First-principles data

Crystal; Case; Theory; Remark; Peak force opposing OH ejection [eV/Å]; Δz(OH) at peak force [angstrom]; OH exit angle relative to the normal as it clears the surface [deg]; E∥ of OH as it clears the surface [eV]; Kinetic energy of the OH group about its centre of mass as it comes free [eV]; Slab kinetic energy as OH clears the surface [eV]
rearranged form of amorphous InGaZnO4 with OH; recoil ejection of OH from the surface, T = 0 K, supercell area 1.16 nm², one trajectory following a 5.413 eV outward normal recoil of the whole OH species, with its O atom 1.33 Å deeper than the topmost atom and 1 O–Ga bond to the surface; r2SCAN molecular dynamics; a learned potential made the glass; 2.91; 0.71; 35; 0.22; 0.00; 0.13